DFT results

Formula, Symmetry, Method, Minimum energy separation to the next conduction band for states near the CBM [eV], Minimum splitting between the top two valence bands near the VBM [eV], Energy of the lowest opposite-spin conduction state above the conduction band minimum [eV], Depth of the highest opposite-spin valence state below the valence band maximum [eV], Mean effective mass m* of the heavier charge carrier [m_0], Heavier-to-lighter carrier mean effective mass ratio
Sr3Sc2O5I2, Cmcm, r2SCAN+rVV10, 0.12, 0.00, 0.00, 0.00, 1.22, 1.39